Computed values

Task: estimate the r²SCAN result for N30Ti29 (P-1, no. 2).
Answer: volume 9.6 A^3/atom

Task: estimate the HSE result for Mo2O11V2 (Pmmn, no. 59).
Answer: computed minimum direct band gap 2.36 eV

Task: estimate the r2SCAN+rVV10 result for As4Se8Si (F-43m, no. 216).
Answer: computed band-gap energy 0.70 eV

Q: What does r²SCAN give for the neutral Al vacancy (V_Al) in Al2C5Ti6 (R-3m, no. 166)?
A: The change in net magnetic moment per vacancy is 1.3 μ_B.

Task: estimate the r²SCAN result for O12Te2Ti3 (P-3, no. 147).
Answer: computed band-gap energy 2.77 eV

Q: What does HSE give for BeO7Si3 (Aem2, no. 39)?
A: The computed minimum direct band gap is 7.73 eV, the mass per unit volume is 2.52 g/cc and the formation energy ΔEcp relative to the most competing phases is 33 meV per atom.

Task: estimate the DD-r2SCANH with spin-orbit coupling result for Ge3Te6Y2 (C2/m, no. 12).
Answer: computed band-gap energy 1.37 eV

Q: What does r²SCAN give for Sc2MgCu2 (P4/mbm)?
A: The average formation energy E_f for a vacancy set is 1.49 eV.

Q: What does r²SCAN give for the neutral Tb vacancy (V_Tb) in CeSe3Tb (Fddd, no. 70) (remark: 4f moments left out)?
A: The change in net magnetic moment per vacancy is 0.29 μ_B.

Q: What does r²SCAN give for ordered Ba0.5Ca0.5H2(102) surface (P4/nmm, no. 129)?
A: The surface energy per unit area is 0.40 J m⁻².

Q: What does r2SCAN+rVV10 give for Al3AsS3 (Pc, no. 7)?
A: The B0 is 49 GPa.

Task: estimate the r²SCAN result for Ta2HgC (P-3m1).
Answer: B0 183 GPa

Task: estimate the r²SCAN result for Be13O16Zn3 (I-43m, no. 217).
Answer: E_f -2.62 eV/atom

Q: What does GGA-PBEsol give for CoNb2O3 (P4/mmm, no. 123)?
A: The volume is 11.4 A^3/atom.

Experiment gives TiO2 (rutile, P42/mnm) a shear modulus of 115 GPa and a Young's modulus of 283 GPa (ceramic).
Q: What does r2SCAN+rVV10 give for titanium dioxide (Pmmn, no. 59)?
A: The shear modulus G is 60 GPa and the Young's modulus is 145 GPa.

Q: What does HSE give for lithium antimonate (Pnna, no. 52)?
A: The computed band-gap energy is 4.35 eV.